## amorphous Si3N4 with 4.3 NH2 and 4.3 NH per nm², carrying the product of N-H* + Ru(C6H6)(chd) → N-Ru(C6H6)(chd·H)*, H2 adsorbed, 1.16 nm² cell
r²SCAN+rVV10 results
remark: one patch of a glass that a learned potential made; the precursor's own reaction is doubtful; the slab has a lower form
change in the cell's dipole moment on adsorption (positive if its positive end points outward): 0.00 e Å
zero-point correction to the adsorption energy: 0.06 eV
harmonic entropy of adsorption (250 °C, 1 bar): -77 J/(mol K)

## dried a-SiO$_{2}$ with strained, exposed Si sites and 1.4 free OH/nm², GeCl4 adsorbed, supercell area of 1.45 nm²
r²SCAN+rVV10 results
remark: one patch of a glass that a learned potential made; the slab has a lower form
change in the cell's dipole moment on adsorption (positive if its positive end points outward): 0.05 e Å
zero-point correction to the adsorption energy: 0.02 eV
harmonic entropy of adsorption (250 °C, 1 bar): -153 J/(mol K)

## TiN (100), bare, 3-hexyne adsorbed, supercell area of 1.16 nm²
r²SCAN+rVV10 results
change in the cell's dipole moment on adsorption (positive if its positive end points outward): -0.06 e Å
change in work function on adsorption: 0.08 eV
zero-point correction to the adsorption energy: -0.01 eV
harmonic entropy of adsorption (250 °C, 1 bar): -186 J/(mol K)

## bare Ru(10-10), aniline adsorbed, 0.92 nm² cell
r²SCAN+rVV10 results
remark: r2SCAN+rVV10's magnetism here may be an artefact
change in the cell's dipole moment on adsorption (positive if its positive end points outward): 0.72 e Å
change in work function on adsorption: -1.42 eV
zero-point correction to the adsorption energy: -0.05 eV
harmonic entropy of adsorption (250 °C, 1 bar): -214 J/(mol K)